{"formula": "zincblende SiGe", "case": "Si vacancy complexed with B on the Ge site (V_Si–B_Ge), an ordered alloy, net spin 0 μB at charge +1 and 1 μB at charge 0", "xc": "HISS", "remark": "the carrier changes its orbital on the way; such barriers missed their lab check, and real ones can be far lower", "classical hole capture barrier at charge 0 from the configuration coordinate diagram [eV]": 0.02}